{"formula": "a-ZrO2-coated a-Al2O3", "case": "interstitial H (charge -1; 2.0 Å into the amorphous ZrO2 from the interface; nearest its centre are H at 0.0 Å, Zr at 2.0 Å and Zr at 2.0 Å) in a stack", "xc": "PBEsol on HSE06 geometries", "remark": "atoms' shifts narrowly missed their lab check; one small model of the interface", "initial-state Zr 3d binding-energy shift caused by the defect (one atom 2.0 Å from the defect's centre, the lower in value of 2 sorts there) [eV]": -0.26, "initial-state Zr 3d binding-energy shift caused by the defect (one atom 2.0 Å from the defect's centre, the higher in value of 2 sorts there) [eV]": -0.10, "initial-state O 1s binding-energy shift caused by the defect (one atom 2.3 Å from the defect's centre, the 4th highest in value of 4 sorts there) [eV]": -0.21, "initial-state O 1s binding-energy shift caused by the defect (one atom 2.3 Å from the defect's centre, the 3rd highest in value of 4 sorts there) [eV]": -0.15, "initial-state O 1s binding-energy shift caused by the defect (one atom 2.3 Å from the defect's centre, the 2nd highest in value of 4 sorts there) [eV]": -0.08, "initial-state O 1s binding-energy shift caused by the defect (one atom 2.3 Å from the defect's centre, the highest in value of 4 sorts there) [eV]": 0.03}